Computed values

According to HSE06 hybrid DFT, a neutral Se vacancy (3-fold site) in Nb4VSe8 (P63/mmc) (26-atom cell) has a net spin magnetisation per cell of 4.838 μ_B and a highest spin moment of any atom of 1.885 μ_B. According to DFT (PBEsol), the (11-20) surface of R8 Ge (R-3) (7.4 Å film, hydrogen-capped) has a γ (relative to bulk and molecular H2) of 0.484 J m⁻². At the SCAN level, a V_Al× center in Heusler TiAlRu2 (Fm-3m) (supercell size: 32 atoms) (remark: doubtful) shows a near-Fermi-level density of states (DOS, window half-width ≈ 0.4 eV) of 0.785 states/eV per atom. According to r2SCAN meta-GGA, trigonal Sc2O3(11-20) (P-3m1) (film 10.1 angstroms in thickness) has an E_vac − E_VBM of 5.1 eV.